First-principles data

freestanding (110)-oriented tetragonal Hf0.5Zr0.5O2 (P42/nmc) thin film with a thickness of 6 cation layers, indexed on a 3.6 × 3.6 × 5.2 Å cell, Hf and Zr in alternate planes, with 2 H2O taken up on each face per 26 Å² cell; r2SCAN on r2SCAN+rVV10 geometries (remark: not checked against measurements; it may have no barrier to the lower form; sensitive to the arrangement of H; only metastable); magnitude of the vacuum-level offset between the two faces 0.01 eV